Compound; Case; Method; Remark; Desorption energy of the etching product [eV]
HfF₄(1̄11); reaction HfH3* + F* → Hf vacancy + HfH3F(g) at a top Hf atom (originally bonded to 6 F), 1.78 nm² surface cell; rev-vdW-DF2//r²SCAN+rVV10; not checked against measurements; 3.22
α-AlF3(01-12) at its sixfold site; reaction Al(acac)3* → Al vacancy + Al(acac)3(g) at a top Al atom (originally bonded to 6 F), 1.92 nm² cell; rev-vdW-DF2//r²SCAN+rVV10; "not checked against measurements; a state may be metastable; crowded by its periodic images"; 4.02
YF₃(010); reaction YI2* + F* → Y vacancy + YFI2(g) at a top Y atom (originally bonded to 8 F), 1.66 nm² surface cell; r²SCAN+rVV10; not checked against measurements; 6.32
HfF₄(100) surface with one added formula unit of HfF₄; reaction Hf(NMe2)* + 3 F* → HfF3(NMe2)(g) at the added Hf atom (originally bonded to 6 F), 1.52 nm² surface cell; HSE06-D3(BJ)//r²SCAN+rVV10; not checked against measurements; 2.01
fluorinated (1̄11) surface of monoclinic HfO₂ with 18.3 F atoms per nm²; "reaction Hf(NMe2)2* + 2 F* → Hf vacancy + HfF2(NMe2)2(g) at a top Hf atom (originally bonded to 6 F; already out on the surface, 6.3 Å from its lattice site), restructured surface, 1.31 nm² supercell"; rev-vdW-DF2//r²SCAN+rVV10; "not checked against measurements; includes a rearrangement of the surface; the surface has many rebuilt forms, and lower ones may exist; the surface is metastable, as it has a lower form"; 2.30
surface-fluorinated α-Al₂O₃(0001), 10.2 F nm⁻²; reaction AlCl* + 2 F* → Al vacancy + AlF2Cl(g) at a top Al atom (originally bonded to 3 F and 3 O), restructured surface, 1.37 nm² supercell; HSE06-D3(BJ)//r²SCAN+rVV10; "not checked against measurements; the surface has many rebuilt forms, and lower ones may exist"; 4.85
FeCl₂(101̄4); reaction FeI2* → Fe vacancy + FeI2(g) at a top Fe atom (originally bonded to 5 Cl), 1.50 nm² surface cell; r²SCAN+rVV10; "not checked against measurements; includes a rearrangement of the surface; the vacancy's form may be peculiar to r2SCAN+rVV10"; 2.33
GaF₃(011̄2) surface with one added formula unit of GaF₃; reaction Ga(HCOO)2* + F* → GaF(HCOO)2(g) at the added Ga atom (originally bonded to 6 F), 2.01 nm² surface cell; rev-vdW-DF2//r²SCAN+rVV10; "not checked against measurements; a state may be metastable"; 2.82